rutile TiO2 (space group P42/mnm), at 10 GPa | PBEsol (remark: doubtful: it includes the strain energy of another functional's geometry) | relative enthalpy ΔH vs. the P21/c polymorph 50.43 meV atom⁻¹